Simulation summary

HSE06 hybrid DFT predicts that a neutral Sb-on-P antisite (site 1 of 3) in In4P3Sb (P1) (32-atom cell, from the pure elements) (remark: doubtful: it includes the strain energy of another functional's geometry) has a defect formation energy of 0.23 eV.